rutile stannic oxide, aluminum–tantalum defect pair (AlSn–TaSn), charge +1, spin 1/2, about Cs symmetry, nucleus: Sn with 6 O at 2.03 to 2.25 Å, 2.25 Å from the atom with the most spin; DFT-HSE06 (remark: the isotropic part lacks core polarization); isotropic ¹¹⁹Sn hyperfine coupling constant A<sub>iso</sub> 80.7 MHz; anisotropic part (A∥ − a)/2 of the ¹¹⁹Sn hyperfine interaction 5.61 MHz